{"formula": "AgCu3", "sg": "P4/nmm", "xc": "r2SCAN", "interband contribution to ε2 at 3 eV": 5.2, "interband contribution to ε2 at 5 eV": 5.4}
{"formula": "Sr3Si5", "sg": "P-62m", "xc": "r2SCAN", "interband contribution to ε2 at 0.5 eV": 7.3, "interband contribution to ε2 at 0.75 eV": 14, "interband contribution to ε2 at 1 eV": 13, "interband contribution to ε2 at 1.25 eV": 10, "interband contribution to ε2 at 1.5 eV": 7.6, "interband contribution to ε2 at 2 eV": 13}
{"formula": "PtPdSrSi2", "sg": "I-4m2", "xc": "r2SCAN", "interband contribution to ε2 at 3 eV": 6.5, "interband contribution to ε2 at 5 eV": 6.0}
{"formula": "CaAg2ZnIn", "sg": "Imm2", "xc": "r2SCAN", "interband contribution to ε2 at 3 eV": 5.5, "interband contribution to ε2 at 5 eV": 4.1}
{"formula": "AlZnNiZr", "sg": "F-43m", "xc": "r2SCAN", "interband contribution to ε2 at 0.5 eV": 0.18, "interband contribution to ε2 at 0.75 eV": 1.4, "interband contribution to ε2 at 1 eV": 9.8, "interband contribution to ε2 at 1.25 eV": 24, "interband contribution to ε2 at 1.5 eV": 28, "interband contribution to ε2 at 2 eV": 15}
{"formula": "YIrH5", "sg": "Immm", "xc": "r2SCAN", "interband contribution to ε2 at 3 eV": 1.6, "interband contribution to ε2 at 5 eV": 8.6}
{"formula": "AgRuZrSc", "sg": "P4mm", "xc": "r2SCAN", "interband contribution to ε2 at 3 eV": 13, "interband contribution to ε2 at 5 eV": 8.1}
{"formula": "GaSc4S3", "sg": "I4/mmm", "xc": "r2SCAN", "interband contribution to ε2 at 0.5 eV": 26, "interband contribution to ε2 at 0.75 eV": 16, "interband contribution to ε2 at 1 eV": 19, "interband contribution to ε2 at 1.25 eV": 19, "interband contribution to ε2 at 1.5 eV": 17, "interband contribution to ε2 at 2 eV": 12}
{"formula": "ZnAg2Ca4", "sg": "R-3m", "xc": "r2SCAN", "interband contribution to ε2 at 3 eV": 4.5, "interband contribution to ε2 at 5 eV": 2.7}
{"formula": "Sn12Pd4Y", "sg": "Im-3", "xc": "r2SCAN", "interband contribution to ε2 at 3 eV": 14, "interband contribution to ε2 at 5 eV": 4.6}
{"formula": "CaNi2Ga2", "sg": "P4/nmm", "xc": "r2SCAN", "interband contribution to ε2 at 3 eV": 7.8, "interband contribution to ε2 at 5 eV": 5.0}
{"formula": "Pd2NiCr", "sg": "P4/mmm", "xc": "r2SCAN", "interband contribution to ε2 at 0.5 eV": 110, "interband contribution to ε2 at 0.75 eV": 54, "interband contribution to ε2 at 1 eV": 34, "interband contribution to ε2 at 1.25 eV": 24, "interband contribution to ε2 at 1.5 eV": 18, "interband contribution to ε2 at 2 eV": 15}